Computed values

Compound	Space group	Theory	Remark	Net magnetic moment [μB per atom]
Heusler Ni2LiGe	Fm-3m, No. 225	GGA-PBE	-	0.00
WCo2Cl7	P2/c, No. 13	r²SCAN+U+rVV10	-	0.60
OsHfSi	Ima2, No. 46	r2SCAN meta-GGA	-	0.00
SrNa2O2	Fdd2, No. 43	r²SCANh	-	0.00
MnCl3	Fddd, No. 70	GGA-PBE	-	0.00
TcReBa2O6	Fm-3m, No. 225	r2SCAN meta-GGA	-	0.00
LiBiSe2	P-3m1	r²SCANh	-	0.00
Fe3Ga	Pm-3n	GGA-PBE	-	1.67
ZrGeTe	I4/mmm	r2SCAN meta-GGA	-	0.00
Pa2Th3Sr2O13	R-3m, No. 166	r2SCAN meta-GGA	-	0.00
Bi2TlO4Br	Amm2, No. 38	r²SCANh	-	0.00
ScMgTlF6	F-43m, No. 216	r²SCAN0	-	0.00
Ir5WP	P4/mmm, No. 123	r2SCAN meta-GGA	-	0.00
RuPu2Si3	Fmmm, No. 69	r2SCAN meta-GGA	-	0.00
Mn7Rb2S8	C222, No. 21	GGA-PBE	-	0.88
MoLi2O4	C2/c, No. 15	r2SCAN meta-GGA	-	0.00
PaInCeO6	Cmcm, No. 63	r²SCAN+U	-	0.00
LiBiC2O6	C2, No. 5	HSE06 hybrid DFT	-	0.00
MoKN6	R-3m, No. 166	r²SCAN+rVV10	the magnetic order is undecided	0.07
Nb3Si	Cmcm, No. 63	r2SCAN meta-GGA	-	0.00
BaZnNpN3	P21/m	r2SCAN meta-GGA	-	0.00
Hg3CuTe4	P-43m, No. 215	r2SCAN meta-GGA	-	0.00
ZnCdBa4P4	P21, No. 4	r²SCAN+rVV10	-	0.00
Bi3Cd4Cs	P4/mmm, No. 123	r2SCAN meta-GGA	-	0.00